MnNiTi2O6 (R3), +2.25% shear strain between [11-20] and [0001] / PET-OMat-S (machine-learned potential) / strain energy: 1.109 meV/atom / τ: 1.441 GPa
SrZrO3 (Cmcm), -1.5% biaxial strain in the (001) plane / rigid-ion Morse (force field) / strain energy: 6.541 meV/atom / mean biaxial stress (tension positive): -5.102 GPa
B4 ZnO, ε_biax = +0.75% in the (0001) plane / PBE / strain energy: 0.806 meV/atom / mean biaxial stress (tension positive): 1.525 GPa
ordered CdS0.5Se0.5 (P3m1, No. 156), under uniaxial strain of +2% in the [0001] direction / Stillinger-Weber (force field) / strain energy: 3.182 meV/atom / uniaxial stress σ (positive in tension): 1.948 GPa
AlTa3ZrC5 (R3m, No. 160), under uniaxial strain of -1.5% in the [0001] direction / MACE-MPA-0 (machine-learned potential) / strain energy: 3.634 meV/atom / uniaxial stress σ (positive in tension): -6.809 GPa
Sr2InSbN4 (C2/m), -1.5% biaxial strain in the (001) plane / PET-OMat-S (machine-learned potential) / strain energy: 4.634 meV/atom / mean biaxial stress (tension positive): -3.445 GPa
ordered Cd0.5Zn0.5O (P3m1, No. 156), ε_biax = +0.75% in the (0001) plane / revPBE / strain energy: 0.781 meV/atom / mean biaxial stress (tension positive): 1.153 GPa
nitratine (NaNO3), +1% uniaxial deformation along [11-20], cell otherwise fixed / PBE / strain energy: 0.250 meV/atom / uniaxial stress σ (positive in tension): 0.589 GPa